Within PET-OMAD-S (machine-learned potential), Cu₂LiSi in #225 (under 5 GPa pressure) is found to have a bulk modulus of 130 GPa.
Within PET-MAD-S 1.6 (machine-learned potential), TiO (titanium monoxide) in #189 (remark: without LO-TO splitting) is found to have a highest zone-center phonon frequency of 591 cm-1.
Within PBEsol, Zn₂CdMgTe₄ in #160 is found to have an elastic Debye temperature of 189.6 K.
SrAg₄P₂ in #166 was studied in AM05, where its volume equals 19.1 Å³/atom.
Co₄MoHf in #216 was studied in MS-PBEl, where its volume equals 12.3 Å³/atom.
TaSi₄C₅ in #156 was studied in HLE17, where its density of states within about 0.2 eV of the Fermi level equals 0.281 states/eV per atom.
TiVW2 in F-43m was studied in PET-OMAD-S (machine-learned potential), where its formation energy equals -0.05 eV/atom.
Within PBEsol, PbMg4SeTe4 in I4/mmm is found to have a lowest optical phonon at the zone centre (negative if imaginary) of 31.26 cm⁻¹.